First-principles data

r²SCAN gives a neutral Nb vacancy defect in Nb3Mo3CoAl (R3, #146) (supercell size: 32 atoms) a density of states within about 0.4 eV of the Fermi level of 0.842 states/eV per atom, a spin polarisation near the Fermi level of 7.62 %, a net spin moment of the cell of 8.435 μB and a largest spin moment on one atom of 1.685 μB.
AM05 predicts that Ti-site Pb in gamma titanium aluminide (on 1 of 16 sublattice sites) has a density of states within about 0.4 eV of the Fermi level of 0.837 states/eV per atom.
GGA-PBEsol predicts that Fe-site Ru (next to 8 Fe) in Fe6Si (R-3m, #166) (on 1 of 24 sublattice sites) has a density of states within about 0.4 eV of the Fermi level of 0.915 states/eV per atom, a spin polarisation near the Fermi level of 24.27 %, a net spin moment of the cell of 46.23 μB and a largest spin moment on one atom of 2.412 μB.
TM predicts that Nb3Au2 (I4/mmm) has a density of states within about 0.4 eV of the Fermi level of 0.660 states/eV per atom.
r²SCAN gives Al-site Pb in cubic Pt3Al (on 1 of 8 sublattice sites) a density of states within about 0.4 eV of the Fermi level of 0.563 states/eV per atom.
BLYP predicts that TiIrAu (C2/m, #12) has a density of states within about 0.4 eV of the Fermi level of 0.640 states/eV per atom.
rev-vdW-DF2 gives Nb2W2SeTe7 (P3m1) a density of states within about 0.4 eV of the Fermi level of 0.529 states/eV per atom.
r²SCAN predicts that a neutral Nb-on-Zr antisite defect (site 1 of 2) in Zr4NbN5 (R-3m, #166) (supercell size: 30 atoms) has a density of states within about 0.4 eV of the Fermi level of 0.301 states/eV per atom.
GGA-PBEsol predicts that the neutral C interstitial in Zr2FeSi2 (C2/m, #12) (supercell size: 30 atoms) has a density of states within about 0.4 eV of the Fermi level of 0.599 states/eV per atom.
HSE gives a neutral Sr vacancy in Sr2RhCoSi2 (P-4m2) (24-atom cell) a density of states within about 0.4 eV of the Fermi level of 0.427 states/eV per atom.
mBEEF gives Fe4RhPt (P2/m, #10) a density of states within about 0.4 eV of the Fermi level of 0.683 states/eV per atom, a spin polarisation near the Fermi level of -62.50 % and a largest spin moment on one atom of 3.037 μB.
optB88-vdW predicts that Hf4Ni2AsP (P-1, #2) has a density of states within about 0.4 eV of the Fermi level of 0.667 states/eV per atom.